First-principles data

Formula, Space group, Case, Method, Remark, Work function φ [eV]
Ba-Au-Sn compound BaAuSn, "P6̄m2, no. 187", "(112̄0) face, slab thickness = 9.8 Å", HSE, doubtful, 3.55
VMo₂C₂ (vanadium molybdenum carbide), "R3̄m, no. 166", "(112̄0) face, slab thickness = 5.9 Å", DFT-LDA, -, 4.50
W-Ir compound WIr₈, "I4/mmm, no. 139", "(001) face, slab thickness = 5.8 Å", r2SCAN+SOC, -, 5.28
Mg-Pt-Al compound MgPt₂Al, "P4/mmm, no. 123", "(110) face, slab thickness = 8.2 Å", GGA-PBEsol, -, 4.53
Ca3Pd2In3Ge, P-62m, "(10-10) surface, 13.1 Å film", vdW-DF-cx, -, 2.60
La6AgIn5, -, "(010) film, about 8 Å thick ({110} on the underlying cubic axes)", rMS-RPBEl, -, 3.23
Ag-Cu compound AgCu₃, "P4/mmm, no. 123", "(110) face, slab thickness = 3.8 Å", r²SCAN, -, 4.58
Ti₆Bi₂P (titanium bismuth phosphide), "P6̄2m, no. 189", "(101̄0) face, slab thickness = 18.8 Å", AM05, -, 3.51
LaZn3Si, I4mm, "(100) surface, 8.3 Å film", BEEF-vdW, -, 3.86
Cu₂P (copper phosphide), "P4/nmm, no. 129", "(101) face, slab thickness = 12.2 Å", mBEEF, -, 4.64
Ca-Ir-Sn compound CaIr₂Sn₂, "P4/nmm, no. 129", "(110) face, slab thickness = 6.5 Å", r²SCAN, -, 3.84
Pd-In compound Pd₃In, "Pmmn, no. 59", "(100) face, slab thickness = 9.2 Å", GGA-PBEsol, -, 4.91
AuSnBi, P3m1, "(11-20) surface, 4.2 Å film", GGA-PBEsol, -, 4.43
V3CoNi2, P4/mmm, "(110) surface, 8.9 Å film", r²SCAN, -, 4.40
Sr-Mg-Zn-In compound SrMg₂Zn₂In₂, "R3̄m, no. 166", "(112̄0) face, slab thickness = 6.9 Å", r²SCAN, -, 3.79
Ti-In compound Ti₄In₃, -, "thin (0001)-oriented layer, t_film ≈ 12 Å, surface ∥ parent {0001}_hex, Zn replacing the outermost In", GGA-PBEsol, -, 4.11